clean (111) surface of copper, Ga atom (bonded to 3 Cu of the surface) of reacted GaI3 (split into GaI (on Cu) and 2 × I (on Cu)), at a coverage of 1.14/nm² by r2SCAN+rVV10 (remark: other products may be lower) → shortest bond length Ga-Cu (to the surface) 2.46 Å, longest bond length Ga-Cu (to the surface) 2.76 Å, height above the adsorbate-free surface's top heavy atom 2.1 Å